Calculations on Ruddlesden-Popper-type Sr₅Ti₄O₁₃ with barium substituting for 1 of the strontium atoms in 2 formula units (stress-free, space group P1, the ideal Ruddlesden-Popper cell's axes a ≤ b, single domain at 0 K and fixed strain) with PBEsol (remark: the same calculation in r2SCAN+rVV10 missed its lab check; functionals disagree on whether it's polar; seems to include a switch that may be irreversible; the cell is polar, so this may be a frozen ferroelectric's response) yield a permittivity between fields of ±1 MV/cm (along a) of 201, a polarization induced by 1 MV/cm (along a, in the stiffer sense) of 12.46 μC/cm², an energy density stored at 1 MV/cm (along a, in the stiffer sense) of 4.55 J/cm³, a polarization induced by 1 MV/cm (along a, in the softer sense) of 23.02 μC/cm² and an energy density stored at 1 MV/cm (along a, in the softer sense) of 4.51 J/cm³.